Computed values

InMe3 adsorbed on α-cristobalite SiO2(101) with 4.9 Si-H per nm², adsorbed without dissociation, 0.61/nm² by r2SCAN+rVV10 => sum of the net atomic Bader charges over the adsorbate -0.01 e, adsorption-induced vacuum level shift 0.13 eV
SiH2(NHtBu)2 adsorbed on hydroxylated wurtzite ZnO(0001), with 5.6 bridging OH per nm², adsorbed without dissociation, 0.69/nm² by r2SCAN+rVV10 (remark: the slab has an unscreened polarization field; a bond of the surface opens) => sum of the net atomic Bader charges over the adsorbate 0.29 e, adsorption-induced vacuum level shift 0.84 eV
bare m-WO3(001) with adsorbed O3, adsorbed without dissociation, 0.92/nm² by r2SCAN+rVV10 => sum of the net atomic Bader charges over the adsorbate -0.01 e, adsorption-induced vacuum level shift -0.34 eV
adsorbed SiHCl3 on clean AlN(10-10), adsorbed without dissociation, 1.08/nm² by r2SCAN+rVV10 (remark: partly dissociated, with a bond stretched by over 18%; at best metastable, as a reacted form is lower in r2SCAN+rVV10) => sum of the net atomic Bader charges over the adsorbate -0.13 e, adsorption-induced vacuum level shift 0.49 eV
acetylacetone (enol) adsorbed on bare Nb(110), coverage 0.81 per nm², intact by r2SCAN+rVV10 (remark: at best metastable, as a reacted form is lower in r2SCAN+rVV10) => sum of the net atomic Bader charges over the adsorbate -1.79 e, ΔΦ_ads -0.85 eV
Sn(NMe2)4 adsorbed on bare bixbyite In2O3(111), coverage 0.56 per nm², intact by r2SCAN+rVV10 (remark: a bond of the surface opens) => sum of the net atomic Bader charges over the adsorbate 0.19 e, adsorption-induced vacuum level shift -0.77 eV
InMe3 adsorbed on GaN(0001), with three Cl for every four top Ga atoms, adsorbed without dissociation, 0.95/nm² by r2SCAN+rVV10 (remark: partly dissociated, with a bond stretched by over 18%; the slab has an unscreened polarization field; a bond of the surface opens) => sum of the net atomic Bader charges over the adsorbate 0.36 e, adsorption-induced vacuum level shift -1.10 eV
CH3N(CH2)CHC(CH2)O adsorbed on the (010) surface of NiSi with mixed Ni/Si termination (lattice parameters b < a < c) by rev-vdW-DF2 => Bader net charge Q_ads -1.74 e, work function shift on adsorption at 1 adsorbate per 1.16 nm² -0.77 eV, highest-frequency harmonic mode of the adsorbate 3089 cm⁻¹
Mo(C6H6)2 on Ru(0001) bearing a (2×2) quarter layer of O at hcp sites, adsorbed without dissociation, 0.99/nm² by r2SCAN+rVV10 (remark: partly dissociated, with a bond stretched by over 18%; at best metastable, as a reacted form is lower in r2SCAN+rVV10; a bond of the surface opens) => sum of the net atomic Bader charges over the adsorbate 0.90 e, ΔΦ_ads -1.60 eV
CHCHCH/C54-TiSi2(131) (Si/Ti-terminated, axis convention a < b < c) by rev-vdW-DF2 => Bader net charge Q_ads -1.88 e, work function shift on adsorption at 1 adsorbate per 1.11 nm² -0.22 eV, highest-frequency harmonic mode of the adsorbate 3073 cm⁻¹
Me-amd adsorbed on Al/Cu-terminated η2-CuAl(001) (axes b < c < a), Me-amd: N,N'-dimethylacetamidinate by rev-vdW-DF2 => Bader net charge Q_ads -0.94 e, work function shift on adsorption at 1 adsorbate per 1.23 nm² -0.90 eV, highest-frequency harmonic mode of the adsorbate 3079 cm⁻¹
adsorbed atomic H on Al/Rh-terminated, (110)-oriented RhAl predosed with I to a coverage of 4.9 × 10¹⁴ atoms/cm², A = 1.01 nm² by rev-vdW-DF2 => Bader net charge Q_ads -0.34 e, work-function difference between the surface with and without the adsorbate -0.05 eV, highest-frequency harmonic mode of the adsorbate 1070 cm⁻¹